Crystal & Space group & Functional & Remark & net magnetization [μB/atom] \\
\hline
trigonal C$_{2}$Ga$_{2}$HfNb$_{3}$ & P3m1 & r²SCAN+rVV10 & - & 0.0 \\
orthorhombic CdF$_{4}$H$_{2}$ & Fddd & r²SCAN+rVV10 & - & 0.0 \\
rhombohedral HoN$_{2}$Zr & R$\bar{3}$m & r2SCAN meta-GGA & 4f moments left out & 0.0 \\
orthorhombic AlCNSi & Pmn2$_{1}$ & r2SCAN meta-GGA & - & 0.0 \\
tetragonal Eu$_{4}$OSb$_{2}$ & I4/mmm & r2SCAN meta-GGA & - & 4.0 \\
monoclinic Sc$_{5}$Se$_{6}$ & C2/m & r2SCAN meta-GGA & - & 0.0 \\
CaTa2Ru3 & P4/mmm & r2SCAN meta-GGA & - & 0.0 \\
tetragonal Mo$_{4}$Na$_{4}$O$_{16}$Th & I4$_{1}$/a & r2SCAN meta-GGA & - & 0.0 \\
monoclinic Ga$_{3}$La$_{3}$Pt$_{8}$ & C2/m & r²SCAN+rVV10 & - & 0.0 \\
orthorhombic Ca$_{7}$Ge$_{6}$ & Pnma & r2SCAN meta-GGA & the magnetic order is undecided & 0.0 \\
tetragonal MgMnTe$_{2}$ & P$\bar{4}$m2 & r²SCAN+U & - & 0.0 \\
monoclinic Ag$_{2}$GeHgS$_{3}$Se & Cm & r2SCAN meta-GGA & - & 0.0 \\
orthorhombic O$_{5}$Sc$_{2}$Sn & Cmcm & r2SCAN meta-GGA & - & 0.0 \\
orthorhombic La$_{2}$Ni$_{3}$ & Cmce & r²SCAN+rVV10 & - & 0.0 \\
hexagonal MoSe$_{8}$W$_{3}$ & P$\bar{6}$m2 & r²SCAN+D4 & - & 0.0 \\
Li6Pt2N3 & Amm2 & r2SCAN meta-GGA & - & 0.0 \\
orthorhombic CdHgSTe & Pmc2$_{1}$ & r²SCAN+rVV10 & - & 0.0 \\
In31RuTe16Se32 & Cm & r²SCAN+rVV10 & the magnetic order is undecided & 0.0 \\
cubic Ag$_{3}$O$_{4}$Sb & P$\bar{4}$3n & r2SCAN meta-GGA & - & 0.0 \\
cubic AuNi$_{4}$Sc & F$\bar{4}$3m & r2SCAN meta-GGA & the magnetic order is undecided & 0.2 \\
knebelite (FeMnO$_{4}$Si) & - & r²SCAN+U & - & 0.0 \\
Fe8Al & I4/mmm & OFR2 & - & 1.8 \\
tetragonal Ag$_{2}$AlGaS$_{4}$ & I$\bar{4}$ & r²SCANh & - & 0.0 \\
trigonal Ge$_{3}$NbTi$_{4}$ & P$\bar{3}$1m & r2SCAN meta-GGA & - & 0.0 \\